First-principles data

Calculations on CsAuZnTeSe [C2/m] with rev-vdW-DF2 yield a volume per atom of 32 Å^3/atom. With r2SCAN, we obtain for B₂Al₂NAs₃ [C2] a volume per atom of 15 Å^3/atom.